Simulation summary

DFT-PBEsol gives the (10-10) surface of SrCaGe [P-62m] (13.9 Å film) a surface energy of 0.72 J m⁻².
DFT-PBEsol predicts that a (100) slab of tetragonal BPSe4 [#82] (film thickness 11.2 Å) has a surface energy of 0.34 J m⁻².
SevenNet-l3i5 (machine-learned potential) predicts that a (010) slab of orthorhombic TaNbW6 intermetallic [#44] (film thickness 11.2 Å) has a surface energy of 3.00 J m⁻².
PET-OMat-S (machine-learned potential) gives the (101) surface of YbPb [P4/mmm] (13.8 Å film) a surface energy of 0.57 J m⁻².
DFT (r2SCAN) predicts that a (11-20) slab of trigonal In2Al2NP3 [#156] (film thickness 3.8 Å) has a surface energy of 0.63 J m⁻².
DFT-PBEsol predicts that a (101) slab of tetragonal Mn4Al3 intermetallic [#139] (film thickness 8.4 Å) has a surface energy of 2.59 J m⁻².
DFT (r2SCAN) predicts that a (100) slab of monoclinic Mg5HfAu6 intermetallic [#12] (film thickness 7.0 Å) has a surface energy of 0.91 J m⁻².
optB88-vdW gives a (110) slab of tetragonal Sc4WRu5 intermetallic [#123] (film thickness 8.9 Å) (remark: doubtful: it includes the strain energy of another functional's geometry) a surface energy of 2.20 J m⁻².
r²SCAN+D3(BJ)-ATM predicts that a (100) slab of monoclinic V10Mo intermetallic [#12] (film thickness 15.9 Å) has a surface energy of 3.20 J m⁻².
MACE-MPA-0 (machine-learned potential) predicts that the (100) surface of PtGeS [Pca21] (5.9 Å film) has a surface energy of 0.51 J m⁻².
SevenNet-0 (machine-learned potential) gives a (100) slab of tetragonal CeRu4Sn6 intermetallic [#121] (film thickness 10.3 Å) a surface energy of 1.30 J m⁻².
PET-OMAD-S (machine-learned potential) predicts that a (0001) slab of trigonal Ca2RuZn6 intermetallic [#164] (film thickness 5.8 Å) has a surface energy of 0.89 J m⁻².
HISS gives a (110) slab of tetragonal Zr6C2N [#136] (film thickness 7.7 Å) (remark: doubtful: it includes the strain energy of another functional's geometry) a surface energy of 2.34 J m⁻².
r²SCAN+rVV10 predicts that a (100) slab of orthorhombic barium calcium silicide BaCaSi [#62] (film thickness 12.7 Å) has a surface energy of 1.04 J m⁻².
MS-B86bl predicts that a (110) slab of monoclinic Ba2Al intermetallic [#12] (film thickness 8.8 Å) (remark: doubtful: it includes the strain energy of another functional's geometry) has a surface energy of 0.29 J m⁻².
DFT-PBEsol predicts that a (010) slab of orthorhombic Sc3RhGaAl2Sn2 [#38] (film thickness 17.9 Å) has a surface energy of 1.16 J m⁻².
EAM (force field) gives a (10-10) slab of hexagonal PtAg5 intermetallic [#189] (film thickness 12.8 Å) a surface energy of 1.13 J m⁻².
vdW-DF-cx gives a (10-10) slab of hexagonal Y3NiIn5 intermetallic [#189] (film thickness 6.4 Å) (remark: doubtful: it includes the strain energy of another functional's geometry) a surface energy of 1.25 J m⁻².
AM05 predicts that a (100) slab of tetragonal Sc2Zn2Al intermetallic [#127] (film thickness 6.7 Å) (remark: doubtful: it includes the strain energy of another functional's geometry) has a surface energy of 1.72 J m⁻².
hybrid DFT (HSE06) gives a (100) slab of MoSi2-type Au2Al [#139] (film thickness 8.3 Å) (remark: doubtful: it includes the strain energy of another functional's geometry) a surface energy of 1.24 J m⁻².
PBEsol+D3(BJ) gives a (010) slab of monoclinic Ga3Al2NP4 [#8] (film thickness 7.5 Å) (remark: doubtful: it includes the strain energy of another functional's geometry) a surface energy of 1.22 J m⁻².
EAM (force field) predicts that the (0001) surface of Pd3Au3Ag [P63/m] (11.7 Å film) has a surface energy of 1.15 J m⁻².
r²SCAN+SOC predicts that a (001) slab of orthorhombic potassium palladium telluride K2Pd3Te4 [#69] (film thickness 13.5 Å) (remark: doubtful: it includes the strain energy of another functional's geometry) has a surface energy of 0.08 J m⁻².
DFT (r2SCAN) gives a (100) slab of tetragonal sodium magnesium indium selenide NaMg2InSe4 [#121] (film thickness 12.5 Å) a surface energy of 0.63 J m⁻².
DFT-PBEsol predicts that a (10-11) slab of rhombohedral scandium hafnium nitride Sc4HfN4 [#166] (film thickness 5.5 Å) has a surface energy of 2.48 J m⁻².
hybrid DFT (HSE06) predicts that a (010) slab of monoclinic Sr2PdIn2 intermetallic [#12] (film thickness 8.8 Å) (remark: doubtful: it includes the strain energy of another functional's geometry) has a surface energy of 0.68 J m⁻².
SevenNet-l3i5 (machine-learned potential) predicts that a (100) slab of orthorhombic YTaN2O [#62] (film thickness 11.4 Å) has a surface energy of 1.30 J m⁻².
r²SCAN+SOC gives a (10-10) slab of hexagonal scandium tin silicide Sc6Sn2Si [#189] (film thickness 13.3 Å) (remark: doubtful: it includes the strain energy of another functional's geometry) a surface energy of 1.37 J m⁻².
HISS gives a (10-11) slab of rhombohedral yttrium nickel selenide Y2Ni2Se [#166] (film thickness 13.4 Å) (remark: doubtful: it includes the strain energy of another functional's geometry) a surface energy of 1.29 J m⁻².
DFT-PBEsol gives the (001) surface of Ag2GeS3 [P21/c] (11.7 Å film) a surface energy of 0.17 J m⁻².
DFT (r2SCAN) predicts that a (11-20) slab of trigonal strontium bismuth oxide SrBi2O6 [#162] (film thickness 5.6 Å) has a surface energy of 0.99 J m⁻².
DFT (LDA) predicts that a (010) slab of orthorhombic silver tin selenide Ag2SnSe3 [#43] (film thickness 12.8 Å) (remark: doubtful: it includes the strain energy of another functional's geometry) has a surface energy of 0.45 J m⁻².